M06-SX run on hexagonal Cl3 Cs1 V1 (P6_3/mmc), +1% biaxial strain in the (0001) plane (remark: doubtful: the run may have ended in a false, metastable or unconverged electronic or spin state) finished: largest spin moment on one atom = 2.282 μB [experiment: unstrained Cl3 Cs1 V1 (CsNiCl3 type, P63/mmc): ordered moment = 1.9 μB (single crystal, for V, extrapolated to 0 K)]
hybrid DFT (HSE06) run on rhombohedral Co1 Ga1 Ni2 O6 (R3), +2% biaxial strain in the (0001) plane finished: largest spin moment on one atom = 1.635 μB
DFT (r2SCAN) run on cubic F6 Mg1 Mn1 Rb2 (Fm-3m), spins alternating (111) planes finished: largest spin moment on one atom = 4.617 μB, energy relative to the ferromagnetic start = -0.65 meV per Mn atom
SCAN0 run on monoclinic As1 Gd1 O2 S1 (Cm) finished: largest spin moment on one atom = 6.869 μB
DFT-PBEsol run on orthorhombic Mn2 Pb1 S1 Te2 (Imm2) (remark: not the ground state) finished: largest spin moment on one atom = 4.213 μB
DFT-PBEsol run on Cr4SnS8 (F-43m), spins parallel finished: largest spin moment on one atom = 2.776 μB, density of states within about 0.4 eV of the Fermi level = 0.316 states/eV per atom, spin polarisation near the Fermi level = 67.12 %
PBE+U run on triclinic Cr2 O8 Sr1 V2 (P1) finished: largest spin moment on one atom = 3.020 μB
LDA+U run on orthorhombic Mg3 Mn1 O4 (Pmmm), +1.6% biaxial strain in the (010) plane finished: largest spin moment on one atom = 4.559 μB
hybrid DFT (HSE06) run on orthorhombic La1 O8 Ru1 Sr3 Zn1 (Amm2) finished: largest spin moment on one atom = 2.114 μB
rev-vdW-DF2+SOC run on trigonal Cl6 Co1 Ni1 (P-31m), +3% uniaxial strain along [0001] finished: largest spin moment on one atom = 0.760 μB, largest orbital moment on one atom, in size = 0.062 μB
DFT (r2SCAN) run on hexagonal Ag1 Cu1 Fe2 O4 (P-6m2) finished: largest spin moment on one atom = 4.114 μB
hybrid DFT (HSE06) run on tetragonal ordered MnS0.5Te0.5 (I-42d) (remark: not the ground state) finished: largest spin moment on one atom = 4.568 μB
hybrid DFT (HSE06) run on cubic Cu1 Mn2 O4 (Fd-3m), spins up-up-down-down finished: largest spin moment on one atom = 3.436 μB
PBEsol+SOC run on H4FeO2Br2 (C2/m) finished: largest spin moment on one atom = 3.499 μB, largest orbital moment on one atom, in size = 0.100 μB
DFT-PBEsol run on HCoOCl (P63mc), spins parallel finished: largest spin moment on one atom = 2.560 μB
HISS run on orthorhombic Br2 Cr2 O1 Te1 (Pmmn), at 1 GPa finished: largest spin moment on one atom = 3.154 μB
hybrid DFT (HSE06) run on CuAl2O4 (Fd-3m), -1% uniaxial strain along [111] finished: largest spin moment on one atom = 0.822 μB
BLYP+SOC run on CdCoF5 (Immm), spins alternating (110) planes finished: largest spin moment on one atom = 3.019 μB, largest orbital moment on one atom, in size = 0.137 μB
DFT (LDA) run on trigonal Ba3 Fe2 O9 Sn1 (P-3m1) finished: largest spin moment on one atom = 2.933 μB
PBEsol+U run on rhombohedral Lu1 Ni2 O6 Ta1 (R3) finished: largest spin moment on one atom = 1.769 μB
PBEsol+U run on monoclinic Ag1 In1 Mn1 Te3 (Cm), spins parallel finished: largest spin moment on one atom = 4.497 μB
hybrid DFT (HSE06) run on rhombohedral Cu1 F6 Mo1 (R-3) (remark: doubtful) finished: largest spin moment on one atom = 1.633 μB
AM05 run on Ca2CuF8 (C2/m), +2% biaxial strain in the (010) plane finished: largest spin moment on one atom = 0.499 μB
rMGGAC run on Ca2MnI6 (P-31m), at 0.5 GPa finished: largest spin moment on one atom = 4.552 μB